{"formula": "Cs₂Lu₆In₉ intermetallic", "sg": "#65", "xc": "PBE", "crystal density [g/cm^3]": 7.05, "energy relative to competing phases [meV atom⁻¹]": 91, "cohesive energy [eV/atom]": 3.02, "DOS at the Fermi level [per eV per atom]": 0.59}
{"formula": "scandium nickel ruthenium phosphide ScNi₃Ru₃P₄", "sg": "#6", "xc": "PBEsol", "crystal density [g/cm^3]": 7.74, "DOS at the Fermi level [per eV per atom]": 0.59}
{"formula": "Sc₃Pd intermetallic", "sg": "#62", "xc": "r2SCAN", "crystal density [g/cm^3]": 4.60, "cohesive energy [eV/atom]": 4.51, "DOS at the Fermi level [per eV per atom]": 1.182}
{"formula": "NbCoP", "sg": "Pnma", "xc": "r2SCAN", "crystal density [g/cm^3]": 7.99, "cohesive energy [eV/atom]": 5.73, "DOS at the Fermi level [per eV per atom]": 0.44}
{"formula": "titanium tin hydride Ti₂SnH₃", "sg": "#139", "xc": "r2SCAN", "crystal density [g/cm^3]": 5.58, "cohesive energy [eV/atom]": 3.72, "DOS at the Fermi level [per eV per atom]": 0.401}
{"formula": "thorium tin boride Th₃SnB", "sg": "#221", "xc": "r2SCAN+rVV10", "crystal density [g/cm^3]": 9.98, "energy relative to competing phases [meV atom⁻¹]": 206, "cohesive energy [eV/atom]": 6.04, "DOS at the Fermi level [per eV per atom]": 0.80}
{"formula": "Ba1 Ca3 O9 Ti2", "sg": "#26", "xc": "r2SCAN", "crystal density [g/cm^3]": 4.26, "energy relative to competing phases [meV atom⁻¹]": 33, "cohesive energy [eV/atom]": 6.00}
{"formula": "DyAl2Si2", "sg": "P-3m1", "xc": "r2SCAN", "crystal density [g/cm^3]": 4.56, "energy relative to competing phases [meV atom⁻¹]": -9, "DOS at the Fermi level [per eV per atom]": 0.30}
{"formula": "MgPdBi intermetallic", "sg": "#216", "xc": "r2SCAN+rVV10", "crystal density [g/cm^3]": 8.47, "energy relative to competing phases [meV atom⁻¹]": -24, "cohesive energy [eV/atom]": 3.42, "DOS at the Fermi level [per eV per atom]": 0.37}
{"formula": "Sc₂Rh₃Bi intermetallic", "sg": "#123", "xc": "r2SCAN+rVV10", "crystal density [g/cm^3]": 9.66, "cohesive energy [eV/atom]": 5.43, "DOS at the Fermi level [per eV per atom]": 0.49}
{"formula": "potassium iridium phosphide KIr₂P₂", "sg": "#139", "xc": "r2SCAN+rVV10", "crystal density [g/cm^3]": 8.14, "cohesive energy [eV/atom]": 5.35, "DOS at the Fermi level [per eV per atom]": 0.22}
{"formula": "brannerite-type ZnV2O6", "sg": "C2/m", "xc": "r2SCAN+rVV10", "crystal density [g/cm^3]": 4.51, "energy relative to competing phases [meV atom⁻¹]": -18, "cohesive energy [eV/atom]": 5.55, "experiment": "ZnV2O6 (C2): density = 4350 kg/m³, or 4.35 g/cm³"}
{"formula": "Zn3(AsO4)2", "sg": "R-3m", "xc": "r2SCAN", "crystal density [g/cm^3]": 5.61, "energy relative to competing phases [meV atom⁻¹]": 55, "cohesive energy [eV/atom]": 4.00, "experiment": "Zn3(AsO4)2 (phase not stated): density = 4.913 g/cm³ (288 K)"}
{"formula": "Na2Si4O9", "sg": "P1", "xc": "r2SCAN", "crystal density [g/cm^3]": 2.38, "energy relative to competing phases [meV atom⁻¹]": 40, "cohesive energy [eV/atom]": 5.90, "experiment": "Na2Si4O9 (ertixiite, Pa-3): density = 2.35 g/cm³"}
{"formula": "B2 C2 Li1 Na1", "sg": "#164", "xc": "r2SCAN", "crystal density [g/cm^3]": 2.46, "energy relative to competing phases [meV atom⁻¹]": 16, "cohesive energy [eV/atom]": 5.32}
{"formula": "potassium niobium telluride KNbTe₂", "sg": "#194", "xc": "r2SCAN+rVV10", "crystal density [g/cm^3]": 5.76, "energy relative to competing phases [meV atom⁻¹]": 42, "cohesive energy [eV/atom]": 3.96}
{"formula": "barium zinc oxide BaZnO₂", "sg": "#152", "xc": "r2SCAN", "crystal density [g/cm^3]": 5.79, "energy relative to competing phases [meV atom⁻¹]": -11, "cohesive energy [eV/atom]": 4.54}
{"formula": "scandium nickel silicide ScNiSi₃", "sg": "#65", "xc": "r2SCAN", "crystal density [g/cm^3]": 4.14, "energy relative to competing phases [meV atom⁻¹]": -22, "cohesive energy [eV/atom]": 5.18, "DOS at the Fermi level [per eV per atom]": 0.24, "experiment": "ScNiSi3 (Amm2): density = 4.09 g/cm³ (measured density)"}
{"formula": "magnesium molybdenum oxide MgMo₂O₇", "sg": "#14", "xc": "r2SCAN", "crystal density [g/cm^3]": 3.44, "energy relative to competing phases [meV atom⁻¹]": 6, "cohesive energy [eV/atom]": 5.60}
{"formula": "Ag2BeCl4", "sg": "Fd-3m", "xc": "r2SCAN+rVV10", "crystal density [g/cm^3]": 4.27, "energy relative to competing phases [meV atom⁻¹]": 42, "cohesive energy [eV/atom]": 3.29}
{"formula": "CoIr3", "sg": "Pm-3m", "xc": "r2SCAN", "crystal density [g/cm^3]": 19.49, "energy relative to competing phases [meV atom⁻¹]": 42, "cohesive energy [eV/atom]": 6.48, "DOS at the Fermi level [per eV per atom]": 0.90}
{"formula": "lead hafnium oxide PbHfO₃", "sg": "#87", "xc": "r2SCAN", "crystal density [g/cm^3]": 8.46, "energy relative to competing phases [meV atom⁻¹]": 89, "cohesive energy [eV/atom]": 6.23}
{"formula": "nickel gallium germanide Ni₄GaGe₃", "sg": "#11", "xc": "r2SCAN", "crystal density [g/cm^3]": 8.20, "energy relative to competing phases [meV atom⁻¹]": 18, "cohesive energy [eV/atom]": 4.42, "DOS at the Fermi level [per eV per atom]": 0.27}
{"formula": "As1 Te1 Ti1", "sg": "#71", "xc": "r2SCAN", "crystal density [g/cm^3]": 6.83, "energy relative to competing phases [meV atom⁻¹]": 14, "cohesive energy [eV/atom]": 4.03, "DOS at the Fermi level [per eV per atom]": 0.12}
{"formula": "Sr₃Al₂Sn₂ intermetallic", "sg": "#71", "xc": "PBE", "crystal density [g/cm^3]": 4.09, "energy relative to competing phases [meV atom⁻¹]": -10, "cohesive energy [eV/atom]": 3.09, "DOS at the Fermi level [per eV per atom]": 0.30}
{"formula": "WRe2Os2", "sg": "R-3m", "xc": "r2SCAN", "crystal density [g/cm^3]": 21.21, "cohesive energy [eV/atom]": 7.82, "DOS at the Fermi level [per eV per atom]": 0.76}
{"formula": "rubidium copper chloride RbCuCl₂", "sg": "#140", "xc": "r2SCAN+rVV10", "crystal density [g/cm^3]": 3.32, "cohesive energy [eV/atom]": 3.35}
{"formula": "zirconium nickel phosphide ZrNiP", "sg": "#187", "xc": "PBEsol", "crystal density [g/cm^3]": 6.95, "DOS at the Fermi level [per eV per atom]": 0.62}
{"formula": "barium zirconium sulfide Ba₂ZrS₄", "sg": "#139", "xc": "r2SCAN", "crystal density [g/cm^3]": 4.18, "energy relative to competing phases [meV atom⁻¹]": -3, "cohesive energy [eV/atom]": 5.31}
{"formula": "CsPt2P2", "sg": "I4/mmm", "xc": "r2SCAN+rVV10", "crystal density [g/cm^3]": 8.14, "cohesive energy [eV/atom]": 4.57, "DOS at the Fermi level [per eV per atom]": 0.41}
{"formula": "palladium copper antimonide Pd₂CuSb", "sg": "#225", "xc": "PBE", "crystal density [g/cm^3]": 10.19, "energy relative to competing phases [meV atom⁻¹]": 36, "cohesive energy [eV/atom]": 3.70, "DOS at the Fermi level [per eV per atom]": 0.40}
{"formula": "barium niobium oxide Ba₅Nb₂O₁₀", "sg": "#36", "xc": "r2SCAN", "crystal density [g/cm^3]": 5.88, "cohesive energy [eV/atom]": 6.12}